Computed values

lithium plutonium chloride LiPuCl₅ (C2/c, monoclinic) / r2SCAN+rVV10 shifted to the HSE06 gap / refractive index at 589 nm (nearly perpendicular to the ab plane) 1.83 / refractive index at 589 nm (along b) 1.84 / refractive index at 589 nm (at 10° from a) 1.92